hexagonal Zr2Mo2C3Si [#186], -0.75% [1-100] uniaxial strain / r²SCAN / lattice constant a 3.189 Å / lattice constant c 23.20 Å / density 7.091 g/cm³ / mean distance to the nearest neighbour 2.254 Å / shortest distance from Mo to its first shell of neighbours 2.151 Å / longest distance from Mo to its first shell of neighbours 2.232 Å
zinc-blende cadmium selenide / LDA+SOC / calculated smallest direct gap 0.205 eV [experimental value: band gap = 1.7 eV (zincblende, 300 K)]